r2SCAN+rVV10 run on R-3m PdCoO₂(0001) on top of R-3 ScCl₃(0001), coincidence cell 2 (remark: this method failed a lab check: work of separation) finished: work of separation (WoS) = 1.09 J/m²
r2SCAN+rVV10 run on I4/mmm La₂BiO₂(101) on top of Cmcm LaRh(010) finished: work of separation (WoS) = 1.42 J/m², shortest interatomic distance across the interface = 2.46 angstrom, CPD = 0.354 eV
r2SCAN+rVV10 run on P2₁/m MoTe₂(001) on top of P4₂/nmc ZrO₂(101) (remark: this method failed a lab check: work of separation) finished: work of separation (WoS) = 0.481 J/m²
r2SCAN+rVV10 run on Pnma SrCaSi(100) on P4/nmm BaHI(001) finished: work of separation (WoS) = 0.304 J/m², shortest interatomic distance across the interface = 3.39 angstrom, dipole potential step across the interface = -0.472 eV
r2SCAN+rVV10 run on P-4m2 CdZnTe₂(100) [zincblende (110)] on top of Immm Sr₂PdO₃(001) finished: work of separation (WoS) = 0.412 J/m², shortest interatomic distance across the interface = 2.27 angstrom, dipole potential step across the interface = 1.87 eV
r2SCAN+rVV10 run on R-3m RbTmS₂(10-14) on top of F-43m InP(110) finished: work of separation (WoS) = 0.642 J/m², shortest interatomic distance across the interface = 2.62 angstrom, dipole potential step across the interface = -1.29 eV
r2SCAN+rVV10 run on P-1 HfZrO₄(110) [baddeleyite (110)] on top of R-3 ZnSnF₆(11-20) finished: work of separation (WoS) = 2.08 J/m², shortest interatomic distance across the interface = 1.96 angstrom, dipole potential step across the interface = -3.01 eV
r2SCAN+rVV10 run on I4/mmm TiH₂(101) on top of Im-3m W(110) finished: work of separation (WoS) = 3.83 J/m², shortest interatomic distance across the interface = 1.88 angstrom, CPD = -0.885 eV
r2SCAN+rVV10 run on I4/mmm NbGa₃(001) on top of P-6m2 WC(10-11) finished: work of separation (WoS) = 3.85 J/m², shortest interatomic distance across the interface = 2.29 angstrom, CPD = 0.222 eV
r2SCAN+rVV10 run on R-3m RbNdSe₂(0001) on top of I-42d CuBS₂(103) finished: work of separation (WoS) = 0.275 J/m², shortest interatomic distance across the interface = 3.26 angstrom, dipole potential step across the interface = -2.60 eV
r2SCAN+rVV10 run on P2₁/m Ta₂Se₃(10-1) on top of Pm-3m ScF₃(110) (remark: this method failed a lab check: work of separation) finished: work of separation (WoS) = 0.422 J/m²
r2SCAN+rVV10 run on C2/c Bi2Se3O10(100) on R-3m NaInSe2(01-12) finished: work of separation (WoS) = 0.708 J/m², shortest interatomic distance across the interface = 2.36 angstrom, dipole potential step across the interface = 0.298 eV
r2SCAN+rVV10 run on Pm-3n W(100) on top of Fm-3m ScN(100) (remark: this method failed a lab check: work of separation) finished: work of separation (WoS) = 2.36 J/m²
r2SCAN+rVV10 run on Cmcm Hf3AlN(010) on P63/mmc BaAgSb(10-10) (remark: this method failed a lab check: work of separation) finished: work of separation (WoS) = 1.99 J/m²
r2SCAN+rVV10 run on P6₃/mmc InSe(0001) on top of F-43m AlP(110), coincidence cell 2 finished: work of separation (WoS) = 0.196 J/m², shortest interatomic distance across the interface = 3.51 angstrom, dipole potential step across the interface = -0.0337 eV
r2SCAN+rVV10 run on I4/mcm Hf₂Ge(211) on top of Fm-3m RbF(100) (remark: this method failed a lab check: work of separation) finished: work of separation (WoS) = 0.796 J/m²
r2SCAN+rVV10 run on Au(001) on orthorhombic perovskite-type SrHfO₃(001) (remark: this method failed a lab check: a work of adhesion's change between two substrates) finished: interfacial cleavage energy = 1.13 J/m², adhesion energy Wad (capped at twice the metal's surface energy) = 1.13 J/m², contact angle (CA) = 101 degrees
r2SCAN+rVV10 run on P4₂/nmc HgI₂(001) on top of Pm-3m RbCaF₃(100) finished: work of separation (WoS) = 0.225 J/m², shortest interatomic distance across the interface = 3.12 angstrom, dipole potential step across the interface = 0.393 eV
r2SCAN+rVV10 run on Pnnm Ti₂Se(010) on top of P6₃/mmc Mg(0001) finished: work of separation (WoS) = 1.54 J/m², shortest interatomic distance across the interface = 2.56 angstrom, CPD = -0.137 eV
r2SCAN+rVV10 run on I4/mmm Na₃PaF₈(001) on top of I-4 ZnAl₂Se₄(100) finished: work of separation (WoS) = 0.152 J/m², shortest interatomic distance across the interface = 3.24 angstrom, dipole potential step across the interface = -0.464 eV
r2SCAN+rVV10 run on P2₁/c XeF₄(10-2) on top of Pnma MoO₃(100) finished: work of separation (WoS) = 0.158 J/m², shortest interatomic distance across the interface = 2.65 angstrom, dipole potential step across the interface = -0.0257 eV
r2SCAN+rVV10 run on Fm-3m Na₂O(111) on top of I4₁/a CaMoO₄(101), coincidence cell 2 finished: work of separation (WoS) = 0.824 J/m², shortest interatomic distance across the interface = 2.16 angstrom, dipole potential step across the interface = -0.403 eV
r2SCAN+rVV10 run on P6₃/mmc MoTe₂(0001) on top of Cmm2 V₂MoO₈(010) finished: work of separation (WoS) = 0.396 J/m², shortest interatomic distance across the interface = 3.16 angstrom, dipole potential step across the interface = -1.87 eV
r2SCAN+rVV10 run on I4/m Hf₅Te₄(100) on top of Fm-3m Cu(110), coincidence cell 3 finished: work of separation (WoS) = 1.33 J/m², shortest interatomic distance across the interface = 2.52 angstrom, CPD = -1.14 eV
r2SCAN+rVV10 run on R3m MoS2(0001) on P-3m1 SnSe2(0001) finished: work of separation (WoS) = 0.263 J/m², shortest interatomic distance across the interface = 3.47 angstrom, dipole potential step across the interface = 0.0156 eV
r2SCAN+rVV10 run on R-3m Sr3V2O8(0001) on P63/mmc WSe2(0001) finished: work of separation (WoS) = 0.379 J/m², shortest interatomic distance across the interface = 3.32 angstrom, dipole potential step across the interface = -0.449 eV
r2SCAN+rVV10 run on Cmcm HfSi₂(010) on top of P2/c Lu₂WO₆(001), coincidence cell 3 (remark: this method failed a lab check: work of separation) finished: work of separation (WoS) = 2.10 J/m²
r2SCAN+rVV10 run on Pm-3m CsPbBr₃(100) on top of P6₃/mmc AgAlO₂(10-10) finished: work of separation (WoS) = 0.589 J/m², shortest interatomic distance across the interface = 2.64 angstrom, dipole potential step across the interface = -0.294 eV
r2SCAN+rVV10 run on Pbam PbZrO₃(011) on top of Pmn2₁ Cu₃AsS₄(010) finished: work of separation (WoS) = 0.533 J/m², shortest interatomic distance across the interface = 1.95 angstrom, dipole potential step across the interface = 0.173 eV
r2SCAN+rVV10 run on R-3m PdCoO₂(01-15) on top of P6₃/mmc Re(0001) finished: work of separation (WoS) = 3.45 J/m², shortest interatomic distance across the interface = 2.04 angstrom, CPD = -0.835 eV
r2SCAN+rVV10 run on P-31m SrSb₂O₆(10-12) on top of Pnna GeAsSe(001), coincidence cell 2 finished: work of separation (WoS) = 0.327 J/m², shortest interatomic distance across the interface = 2.71 angstrom, dipole potential step across the interface = 0.828 eV
r2SCAN+rVV10 run on Ni(001) on lithium niobate-type LiNbO₃(11−20) (remark: this method failed a lab check: a work of adhesion's change between two substrates) finished: interfacial cleavage energy = 1.71 J/m², adhesion energy Wad (capped at twice the metal's surface energy) = 1.71 J/m², contact angle (CA) = 114 degrees